Crystal, Theory, Remark, Static dielectric constant, observed
zinc-blende SeZn, GGA-PBE, doubtful, 10.8, static permittivity = 9.1 (unclamped)